At the HSE06+rVV10 on r2SCAN+rVV10 geometries level, one Li atom on free-standing single-layer trigonal-prismatic (1H) MoS2 with one top-face S vacancy, at 6% biaxial tensile strain (relaxed adsorption geometry, approach from above, periodic sheet of 80 atoms) shows a HOMO energy relative to the vacuum level on the atom's side of -5.78 eV and a lowest unoccupied eigenvalue aligned to the electrostatic vacuum potential on the atom's side of -4.93 eV.
At the r2SCAN+rVV10 level, one Pb atom on free-standing monolayer 1T-PtSe2 with two Se vacancies, one in each face and as close as they can be (where it lands, in a periodic sheet of 46 atoms) shows a HOMO energy relative to the vacuum level on the atom's side of -5.27 eV and a lowest unoccupied eigenvalue aligned to the electrostatic vacuum potential on the atom's side of -4.78 eV.
At the r2SCAN+rVV10 level, one Sc atom on free-standing monolayer 1H-WSe2 with two neighbouring Se vacancies in the upper face (where it lands from above, in a periodic sheet of 79 atoms) shows a HOMO energy relative to the vacuum level on the atom's side of -4.61 eV and a lowest unoccupied eigenvalue aligned to the electrostatic vacuum potential on the atom's side of -4.13 eV.
According to r2SCAN+rVV10, one calcium atom on an unsupported 1H-WS2 monolayer with two neighbouring sulfur vacancies on the upper side (relaxed adsorption geometry, approach from above, periodic sheet of 79 atoms) has a HOMO energy relative to the vacuum level on the atom's side of -4.53 eV and a lowest unoccupied eigenvalue aligned to the electrostatic vacuum potential on the atom's side of -3.93 eV.